1. silicon dioxide in P3121, α-quartz structure, (01-11)[2-1-10] shear, all other stress components relaxed: RPBE (remark: the indices depend on the axes' setting, which may be turned 180° about c from the usual one) true shear stress τ at γ = 21% 10.4 GPa, true shear stress τ at γ = 24.5% 12.4 GPa, true shear stress τ at γ = 28% 14.1 GPa, true shear stress τ at γ = 30.3% 14.6 GPa, true shear stress τ at γ = 31.5% 14.5 GPa, true shear stress τ at γ = 32.4% 14.2 GPa
2. amorphous InGaZnO4 surface at a coverage of 6.9 OH per nm², Cl atom (bonded to Ga; accepting an H bond from O; one of 2 alike) of intact adsorbed GaCl3, adsorbate coverage of 0.86 per nm²: r²SCAN on r²SCAN+rVV10 geometries (remark: one small patch, and a learned potential made the glass; the surface is metastable, as it has a lower form; at best metastable, as a reacted form is lower) Bader charge on Cl in the ground state -0.60 e, Bader charge on Cl in the core-hole state, including the charge of the hole 0.11 e, ΔN_Bader of the adsorbate (core-hole state minus ground state, overestimates charge transfer) 0.12, spread of the Cl 2p3/2 initial-state shifts across like atoms (highest minus lowest) 0.09 eV
3. Langmuir–Hinshelwood step SiF* + H* → HF* + Si* on Si-terminated tetragonal MoSi2(112): harmonic transition-state theory on r²SCAN+rVV10//rev-vdW-DF2 (remark: the same calculation in rev-vdW-DF2 missed its lab check on barriers) lg(k_rev/s⁻¹) at 300 °C, site-normalised, unit coverages 5.5
4. diamond cubic elemental silicon, Ti_i: r²SCAN with HSE06 band edges (remark: a lower state may be missing; such peaks were too low in GaN) emission peak energy for radiative hole capture in charge state 0 0.85 eV
5. ligand loss from adsorbed Rh(cyclo[C(CH2)CHCHCHCH])(chd) to give Rh(chd)* and cyclo[C(CH2)CHCHCHCH]* on Rh(111), chd: 1,3-cyclohexadiene: r²SCAN+rVV10//rev-vdW-DF2 (remark: the same calculation in rev-vdW-DF2 missed its lab check; no saddle, as the path falls straight to the products; the slab's lower magnetic state isn't used) energy of the highest point on the proposed path relative to the adsorbed reactant 0.20 eV
6. missing O atom with 2 H atoms added, near the boundary of amorphous Al2O3 on amorphous InGaZn4O7, a-Al2O3 side of interface 1, d = 0.7 Å: DFT-r2SCAN (remark: one site in one model; includes a wider rearrangement of the stack; a lower structure may be missing; the passivant doesn't stay bonded at the defect; not checked against measurements) Eb relative to 2 free H atoms (positive if bound), EF at the VBM of a-InGaZn4O7 8.56 eV, total energy gain from adding 2 free H atoms, with the Fermi level in the middle of the gap of amorphous InGaZn4O7 7.24 eV, E_bind(2 H) referenced to free atoms, positive for binding, at EF = EC of a-InGaZn4O7 5.92 eV
7. reaction C2H2* → CHC* + H* on Ru/Si-terminated CsCl-type RuSi(110): rev-vdW-DF2 (remark: this method missed its lab check) ETS − EIS, with the adsorbed reactant as initial state 1.18 eV, apparent activation energy relative to the gas-phase reactant -0.68 eV
8. bare Ru(0001) versus amorphous Si3N4 with 4.3 NH2 and 4.3 NH per nm², initial uptake of bis(ethylcyclopentadienyl)ruthenium after the inhibitor butylamine (100 Pa; a full layer wherever it stays), 10 Pa precursor partial pressure: transition-state theory on optB88-vdW//r²SCAN+rVV10 (no better than guessing on published processes) (remark: r2SCAN+rVV10 missed its lab check on sticking probabilities; first steps on ideal surfaces, not a film's selectivity; one patch of a glass that a learned potential made; the slab has a lower form; this approach missed its lab check on selectivity; uptake on Ru(0001) is rough; uptake on Si3N4 is rough) lg of the substrate-to-substrate uptake rate ratio, Ru(0001) divided by Si3N4, T = 250 °C 9.8, lg of the substrate-to-substrate uptake rate ratio, Ru(0001) divided by Si3N4, T = 350 °C 9.8
9. wurtzite Al0.67Sc0.33N containing 12.5 at.% indium relative to total cations, stress-free, Al26Sc16In6N48 SQS supercell, one configuration: r²SCAN+rVV10 effective coordination number of aluminum 4.0, average first-shell bond length of Al 1.911 angstrom, effective coordination number of scandium 4.0, average first-shell bond length of Sc 2.083 angstrom, effective coordination number of indium 4.0, average first-shell bond length of In 2.139 angstrom
10. clean CoSi2(111) with the surface stacking sequence Si/Co/Si, surface Co atom (bonded to 7 Si, and to C of the adsorbate; 0.5 Å below the adsorbate-free surface's top heavy atom) beside reacted HCOOH (split into OH (on Si) and CHO (on Co and Si)), adsorbate coverage of 0.91 per nm²: r²SCAN ΔSCF on r²SCAN+rVV10 geometries (remark: its lab check passed, but had no case like this; its calibration, in a metal, may not carry over; other products may be lower) binding energy of the Co 2p3/2 photoemission line (zero at the Fermi level, calibrated using one measured line) 778.97 eV
11. dissociation of adsorbed AlHCl2 into adsorbed AlHCl and Cl on the Al/Ir-terminated IrAl(110) surface: RPBE//rev-vdW-DF2 (remark: this method puts whole depositions too far uphill; a bond is so stretched that an adsorbate may be little more than its pieces) surface reaction energy ΔE, each adsorbate in its own cell 0.33 eV
12. periodic bulk crystal of NiCl2 in R-3m, etch reaction NiCl2(s) + 2 CH3SH(g) → Ni(SCH3)2(g) + 2 HCl(g): RPBE//r²SCAN+rVV10 (remark: only r2SCAN+rVV10 has a lab check's verdict; another spin state is close in energy; its electronic state is in doubt) energy of the overall reaction per atom removed 1.56 eV
13. 4H-carborundum, S_Si, at the k site of Si, total magnetic moment 1 μ_B for q = -1 and 0 μ_B for q = -2: HISS (remark: such values missed their lab check) reorganization energy in charge state -1, from the optimized geometry of charge state -2 0.50 eV, Huang–Rhys factor S for relaxation in charge state -1 from the geometry of charge state -2 8.1, effective phonon energy at charge -1, -1/-2 configuration coordinate 57 meV, reorganization energy in charge state -2, from the optimized geometry of charge state -1 0.47 eV, Huang–Rhys factor S for relaxation in charge state -2 from the geometry of charge state -1 7.4, effective phonon energy at charge -2, -1/-2 configuration coordinate 58 meV
14. gas-phase bond fission of SbOCl yielding SbO + Cl: PBE0-D3(BJ)//ωB97X-D3(BJ) (remark: not checked against measurements) dissociation energy at 0 K 3.44 eV
15. gaseous Rh(CO)(PH3), name: carbonyl(phosphine)rhodium: ωB97M-V//ωB97X-D3(BJ) (remark: a ground state's spin is unsure) positive-ion energy change on relaxing from the neutral's geometry -0.31 eV
16. gaseous HfCl3(PMe3), name: trichloro(trimethylphosphine)hafnium: ωB97M-V//ωB97X-D3(BJ) (remark: not checked against measurements) adiabatic ionisation energy 5.54 eV